Simulation summary

We ran r²SCAN on a near-interface Ge dangling bond with three Ge back-bonds at Al₂O₃/Ge(001) (0.6 Å into the Ge from interface 2, the lower (001) face of Ge against Al2O3, total charge -1, reaction: Ge-H + H in a bond of the channel → bare Ge + H2) (remark: one path at one site in one model; the bonds that change differ from those named; the products have a lower arrangement; not checked against measurements) and found that its energy of the final state relative to the neutral dangling bond alone, H2 in the gas and an electron at the conduction edge of Ge is 0.11 eV.